DFT results

crystal; functional; result
GaH insertion into H3SiH2Si-NH2; CCSD(T) at the basis limit; "insertion barrier relative to separated reactants 59.74 kJ mol⁻¹; ΔE of reaction -96.02 kJ mol⁻¹"
oxygen on Os(0001), after 30 L of O2 at 400 K; kinetic Monte Carlo on BEEF-vdW (VASP); Θ(O) 0.65 ML
chemisorbed O on 1 ML Pd/Ir(111); r²SCAN (our DFT code, free layers: 2, k points: 12, layers: 4); "E_ads(O) at 1/4 ML -1.18 eV; change in work function at a coverage of 1/4 monolayer 0.82 eV"
(HO)3Si-OCH3; CCSD(T) at the basis limit; "Si-O bond energy 5.488 eV; reaction energy ΔE with a single F atom -1.703 eV; ΔE for the reaction with a CF radical -3.343 eV"
B diffusing along the Si²⁺-O-Si²⁺ bridge (site 23, bond angle 148°) in model A of the Si(001)/SiO2 interface strained by -1.2%; HSE06 (VASP, on a learned potential's structure, mesh: 2); final-state energy relative to the initial state of the hop -0.750 eV
oxygen on Ti(0001), after 1000 L of O2 at 250 K; kinetic Monte Carlo on r²SCAN (VASP); Θ(O) 1 ML
P(OH) insertion into H3Si-SiH3; CCSD(T) (PySCF, basis: cc-pV(T+d)Z); ΔE_ST of the inserting species -70.24 kJ mol⁻¹
oxygen adlayer on a Nb(110) slab at -2% strain with the second metal layer replaced by Ir; RPA (VASP); ΔE_ads(O, 1/2 → 1 ML) -4.01 eV
Si hopping along Si⁴⁺-S(for O)-Si⁴⁺ in amorphous SiO2, model B (across 9: Si-O-Si 129°) at -3.9% strain; HSE06 (VASP, on a learned potential's structure); final-state energy relative to the initial state of the hop -0.250 eV
phosphorus substituted for silicon at site 2 (next to 1 Ge and 3 Si) in atomic plane 4 of wide sample 3 of an amorphous Ti0.50(Si,Ge)0.50 contact on Si0.5Ge0.5; HSE06 + spin-orbit coupling; "segregation energy E_seg from the bulk -0.92 eV; n-SBH change -0.341 eV"
second variant of the (10-14) grain boundary in ruthenium with oxygen occupying interstice 2; LDA (VASP, on a learned potential's structure); segregation energy per point defect -2.49 eV
Si⁰–Si²⁺–O pathway for silicon migration (entry 22, Si–Si distance of 2.38 Å and Si–O–Si angle of 139°) in model A of the interface between (001) silicon and SiO2; HSE06 (VASP, on relaxed structures, arrangements: 3); formation energy (reference: atom in c-Si) 3.92 eV